We ran PET-OMat-S (machine-learned potential) on Cd2HgZnSe4 [Ima2] and found that its shear modulus (Hill average) is 16.97 GPa, its Young's modulus (Hill average) is 45.28 GPa, its highest zone-centre vibration of the computed cell is 182.0 cm⁻¹, its energy relative to the Amm2 order is -1.605 meV/atom, its Poisson's ratio (Hill average) is 0.334 and its longitudinal speed of sound in a polycrystal is 3.404 km/s.